Calculated properties

Compound  Space group  Method  Result
C7H6N2O3  P21/c, monoclinic  r²SCAN+rVV10  nearest neighbours (H–O) 0.99 Å; nearest neighbours (C–H) 1.08 Å; nearest neighbours (O–N) 1.23 Å; nearest neighbours (C–N) 1.28 Å; nearest neighbours (C–C) 1.39 Å
Ca2TeSe  P4/mmm  r²SCAN+rVV10  nearest neighbours (Ca–Se) 3.07 Å; nearest neighbours (Ca–Te) 3.07 Å
TiVB4  P6/mmm  r²SCAN  nearest neighbours (B–B) 1.73 Å; nearest neighbours (V–B) 2.30 Å; nearest neighbours (Ti–B) 2.36 Å
Pr3CoGe2  Pnma, orthorhombic  r²SCAN  nearest neighbours (Co–Ge) 2.50 Å; nearest neighbours (Pr–Co) 2.93 Å; nearest neighbours (Pr–Ge) 3.06 Å
Pt2SnO6  C2/m, monoclinic  r²SCAN+rVV10  nearest neighbours (Pt–O) 2.02 Å; nearest neighbours (Sn–O) 2.08 Å
Sc3Ni2Sn4  C2/m  r²SCAN  nearest neighbours (Ni–Sn) 2.54 Å; nearest neighbours (Sc–Ni) 2.66 Å; nearest neighbours (Sc–Sn) 2.98 Å
Rb2TiSeS2  P-1, triclinic  r²SCAN+rVV10  nearest neighbours (Ti–S) 2.19 Å; nearest neighbours (Ti–Se) 2.34 Å; nearest neighbours (Rb–S) 3.37 Å
C5H6N2O4  C2/c, monoclinic  r²SCAN+rVV10  nearest neighbours (C–H) 1.08 Å; nearest neighbours (O–N) 1.22 Å; nearest neighbours (C–C) 1.47 Å
CaAg2P4O12  P4/nbm, tetragonal  r²SCAN  nearest neighbours (P–O) 1.49 Å; nearest neighbours (Ag–O) 2.39 Å; nearest neighbours (Ca–O) 2.48 Å
Hf3Pd2Al4  C2/m  r²SCAN  nearest neighbours (Pd–Al) 2.51 Å; nearest neighbours (Hf–Pd) 2.81 Å; nearest neighbours (Hf–Al) 2.87 Å
CsFePuS3  P21/m, monoclinic  r²SCAN+rVV10  nearest neighbours (Fe–S) 2.29 Å; nearest neighbours (Pu–S) 2.75 Å; nearest neighbours (Cs–S) 3.49 Å
K3LaGe2O7  P63/mmc  r²SCAN  nearest neighbours (Ge–O) 1.74 Å; nearest neighbours (La–O) 2.38 Å; nearest neighbours (K–O) 2.97 Å
ordered Hf0.5Ti0.5P  P-6m2, hexagonal  r²SCAN  nearest neighbours (Ti–P) 2.45 Å; nearest neighbours (Hf–P) 2.55 Å
Ca2MnGaSe5  Cmc21  r²SCAN  nearest neighbours (Ga–Se) 2.36 Å; nearest neighbours (Mn–Se) 2.59 Å; nearest neighbours (Ca–Se) 2.86 Å
La2Ir4GaAs3  P-4m2, tetragonal  r²SCAN  nearest neighbours (Ir–As) 2.43 Å; nearest neighbours (Ir–Ga) 2.50 Å; nearest neighbours (La–Ir) 3.24 Å
C11H6O3  C2/c  r²SCAN+rVV10  nearest neighbours (C–H) 1.08 Å; nearest neighbours (C–O) 1.22 Å; nearest neighbours (C–C) 1.35 Å